First-principles data

compound & space group & case & functional & remark & result \\
\hline
Ni$_{2}$Pd$_{4}$Pt$_{3}$ (151) surface & Cmmm & - & r2SCAN & - & specific surface energy 1.87 J m⁻² \\
antiperovskite manganese nickel nitride & Pm$\bar{3}$m & - & r2SCAN & - & ρ$_{calc}$ 6.75 g/cm³; E$_{compound}$ − E$_{competing}$ phases 53 meV atom⁻¹; E$_{coh}$ per atom 4.19 eV per atom; density of states at the Fermi energy 0.56 per eV per atom \\
Al$_{2}$GeS$_{4}$ & P$\bar{3}$m1 & element: S, face: (0 0 1) & r²SCAN+D4 & - & S vacancy formation energy E$_{vac}$ at the surface 4.55 eV \\
Sb3AsI12Br8Cl24 & P-1, no. 2 & - & r²SCAN+D4 & - & net magnetic moment μ 0.00 μB/atom \\
NpO$_{4}$Th & Fd$\bar{3}$m & ion: Cu, by: interstitial, directions: 1 & r²SCAN (on a learned potential's structures, which DFT didn't relax again where its forces were small, with any size correction from that potential's own relaxations) & - & copper interstitial migration energy along the most favorable pathway 2.54 eV \\
AgBe2AlTe4 & I-4 & - & G0W0 with spin-orbit coupling & - & calculated energy band gap 2.55 eV \\
CuSbSe & Pnma & - & r2SCAN & - & mean atomic volume 24.8 Å^3/atom \\
BiCeHf$_{6}$O$_{32}$Si$_{8}$ & I$\bar{4}$2m & - & HSE06 & - & calculated energy band gap 1.05 eV \\
CaCoRuSi2 & Cmme & - & r2SCAN & - & G 75 GPa; tensile modulus 186 GPa \\
potassium bismuth disulfide & C2/c & - & PBEsol & - & G 12 GPa; tensile modulus 29 GPa \\
Er$_{6}$I$_{10}$Ir & P$\bar{1}$ & - & r²SCAN+rVV10 & - & ρ$_{calc}$ 6.68 g/cm³; E$_{compound}$ − E$_{competing}$ phases -1 meV atom⁻¹ \\
SiNCl & Pca21 & - & r²SCAN+rVV10 & - & calculated energy band gap 6.06 eV \\
Hf$_{9}$N$_{24}$Ta$_{7}$ & Pm & - & r2SCAN & - & net magnetic moment μ 0.00 μB/atom \\
Al$_{2}$Cu$_{3}$NiTi$_{2}$ & Pn$\bar{3}$m & - & r2SCAN & - & net magnetic moment μ 0.00 μB/atom \\
LaAg3O6 & P21/m & - & r2SCAN & - & mean atomic volume 13.7 Å^3/atom \\
Ga$_{2}$GeTe$_{2}$ (01$\bar{1}$4) surface & P3m1 & - & r²SCAN+rVV10 & may be polar & specific surface energy 0.66 J m⁻² \\
LiOs$_{4}$Ta$_{3}$ (213) surface & I4$_{1}$/amd & - & r2SCAN & - & work function φ 4.09 eV \\
strontium sulphate & I4$_{1}$/a & - & HSE06 & - & calculated energy band gap 7.97 eV \\
Mg$_{9}$N$_{18}$ScZr$_{8}$ & C2/m & slab: large & r2SCAN & - & r²SCAN ΔE$_{ads}$(F) -0.16 eV \\
Ga$_{15}$La$_{8}$O$_{36}$Sb & Cm & - & HSE06 & - & calculated energy band gap 2.69 eV \\
GaAlS2 & R3m & - & HSE06 & - & calculated minimum vertical gap between the valence and conduction bands 3.30 eV; calculated band-gap energy (incl. SOC) 2.23 eV \\
F$_{4}$Ge$_{11}$Se$_{20}$ & P$\bar{4}$ & - & G0W0@r²SCAN, before the exciton & - & calculated E$_{g}$ (G0W0, no excitonic correction) 2.93 eV \\
S$_{4}$TiTl$_{4}$ & P2$_{1}$/m & - & r²SCAN+rVV10 & - & ρ$_{calc}$ 6.58 g/cm³; E$_{compound}$ − E$_{competing}$ phases 22 meV atom⁻¹; E$_{coh}$ per atom 3.77 eV per atom \\
C$_{4}$Hf$_{3}$NSc$_{2}$ & R$\bar{3}$m & - & r2SCAN & - & mean atomic volume 12.3 Å^3/atom \\
F$_{25}$Li$_{2}$Mg$_{22}$N$_{7}$ & Pmm2 & - & derived from HSE06, and from the study of self-trapping (r²SCAN+rVV10, with the carrier's self-interaction removed) & - & calculated E$_{g}$ − STH level depth 2.11 eV \\
PuB2O6 & C2/c & - & r²SCAN+rVV10 & - & formation energy per atom -2.66 eV per atom \\
C$_{6}$NbTa$_{5}$ & C2/m & - & r2SCAN & - & G 229 GPa; tensile modulus 559 GPa \\
Al$_{6}$Mg$_{11}$O$_{32}$Ti$_{6}$ & C2/m & - & HSE06 & - & formation energy per atom -3.04 eV per atom \\
SSeTi & Imma & - & r2SCAN & - & compression modulus 50 GPa \\
tetrapotassium divanadate & P2$_{1}$2$_{1}$2$_{1}$ & - & r2SCAN & - & net magnetic moment μ 0.00 μB/atom \\
BeGa2O4 & R-3 & - & r2SCAN & - & net magnetic moment μ 0.00 μB/atom \\
niobium(II) sulfide & P4/nmm & - & r²SCAN+rVV10 & - & highest Γ-point phonon frequency without LO–TO splitting 310 cm⁻¹ \\